{"compound": "ordered SrZr₀.₇₅Ti₀.₂₅O₃", "space_group": "Im-3m", "method": "DFT (PBE)", "remark": "doubtful: the cell and its end members may not have kept one structure", "mixing energy relative to SrTiO₃ and SrZrO₃ in the Pm-3m structure [meV atom⁻¹]": 12.08}
{"compound": "ordered SrZr₀.₅Ti₀.₅O₃", "space_group": "Fm-3m", "method": "DFT (PBEsol)", "remark": "doubtful: the cell and its end members may not have kept one structure", "mixing energy relative to SrTiO₃ and SrZrO₃ in the Pm-3m structure [meV atom⁻¹]": 1.005}